First-principles data

1. isolated slab with 6 metal-atom layers built from bulk non-polar Pbcn ZrO2 in the (100) orientation, 1 oxygen per 29 Å² of each face exchanged for 2 fluorine apiece, indices for lattice parameters 5.0, 5.6 and 5.2 Å: r2SCAN+rVV10 (remark: not checked against measurements; the Pbcn crystal isn't quite a minimum) surface stress along the cell's 5.18 Å edge (positive if tensile) 2.53 N/m, surface stress perpendicular to the cell's 5.18 Å edge (positive if tensile) 7.18 N/m, magnitude of the shear surface stress along the cell's 5.18 Å edge 1.26 N/m